Computed values

Calculations on orthorhombic CuAsSe₂ [Pnma] with MACE-MPA-0+D3(BJ) (machine-learned potential) yield a formation energy of -0.1 eV per atom. In the lab, CuAsSe2 (phase not stated) shows a formation enthalpy of -73.8 kJ/mol (298 K, EMF).

Calculations on the (11-20) surface of Al2NP [R3m] (5.2 Å film) with DFT (r2SCAN) yield a surface formation energy of 0.9 J m⁻².

With MACE-MPA-0 (machine-learned potential), we obtain for Mn2Fe4Pt3Ni3 [P4mm] an arithmetic mean of the Voigt and Reuss shear moduli of 83.68 GPa, a polycrystalline Young's modulus (Hill) of 217.6 GPa, a stiffness matrix element C11 of 290.4 GPa, a stiffness matrix element C12 of 76.26 GPa, a stiffness matrix element C13 of 160.4 GPa and a stiffness matrix element C33 of 272.6 GPa.

With DFT (r2SCAN), we obtain for CaMg5Sc4 [P4/mmm] an a-axis length of 3.645 Å and a c of 18.61 Å.

With DFT-LDA, we obtain for a monoclinic HgSbTeI(010) slab [Cm] (8.5 Å slab) an ionisation energy of 5.3 eV.

Calculations on a neutral Si antisite on the Ge site (site 4 of 7) in triclinic ordered Si₀.₅Ge₀.₅ [P1] (periodic cell with 28 atoms) with DFT (r2SCAN) yield an average nearest-neighbor outward relaxation at the defect site of -0.037 Å and a largest displacement of a host atom of 0.041 Å.

With DFT (PBEsol), we obtain for a (001) film of GdP (about 8 Å thick) an a-axis length of 3.998 Å, an average nearest-neighbour interatomic distance of 2.791 Å and a thickness between the outermost atoms of 5.689 Å.

Calculations on an orthorhombic Zn₂ZrGe₂(001) slab [Cmcm] (5.7 Å slab) with HISS yield a calculated band gap Eg of 0.0 eV.

Calculations on a rhombohedral Au₃Cu(112̄0) slab [R3̄m] (7.1 Å slab) with DFT-LDA yield a work function of 5.0 eV.

Calculations on a tetragonal Ta₂AuAl(110) slab [P4/mmm] (6.0 Å slab) with hybrid DFT (HSE06) yield a calculated band gap Eg of 0.0 eV.

Calculations on a Sr atom occupying an Y lattice site in monoclinic YScIn₂N₄ [P2₁/m] (substitution level 1/4) with DFT (r2SCAN) yield an a-axis length of 5.716 Å, a unit cell dimension b of 3.331 Å, a c of 11.06 Å, an average of the 6 shortest interatomic distances from the doping site of 2.498 Å and a relative change in mean atomic volume of 1.232 %.

With DFT (r2SCAN), we obtain for Mg substituting for Mo in A15 Mo3Sn [Pm-3n] (1 in 24) a density of electronic states g(E) within roughly 0.4 eV on either side of the Fermi level of 0.539 states/eV per atom.

Calculations on an orthorhombic TaNb₂Mo₃(100) slab [Cmm2] (9.6 Å slab) with hybrid DFT (HSE06) yield a density of electronic states g(E) within roughly 0.2 eV on either side of the Fermi level of 0.806 states/eV per atom.

Calculations on an I atom occupying a Se lattice site (site 6 of 6) in trigonal TiSnTaSe₆ [P3m1] (substitution level 1/24) with r2SCAN+D3(BJ) yield a density of electronic states g(E) within roughly 0.4 eV on either side of the Fermi level of 0.299 states/eV per atom.

Calculations on a monoclinic Pd₈Cu₃(100) slab [C2/m] (8.3 Å slab) with DFT-LDA (remark: doubtful: it includes the strain energy of another functional's geometry) yield a surface formation energy of 2.2 J m⁻².

With hybrid DFT (HSE06), we obtain for trigonal Mg₃Pd₄Al₂ [P3̄m1] a density of electronic states g(E) within roughly 0.4 eV on either side of the Fermi level of 0.318 states/eV per atom.